Calculated properties

Q: What does r²SCAN+rVV10 give for a (001)-cut slab of alpha-PbO2-type TiO2 (Pbcn) with 10 cationic layers and vacuum on both sides (4.5 x 5.5 x 4.9 Å reference cell for hkl, uncovered surfaces) (remark: not checked against measurements)?
A: The surface stress along the 4.54 Å cell edge (tensile positive) is 0.42 N/m, the surface stress component perpendicular to the 4.54 Å axis (positive in tension) is 0.47 N/m and the abs. shear surface stress (along the 4.54 Å cell axis) is 0.02 N/m.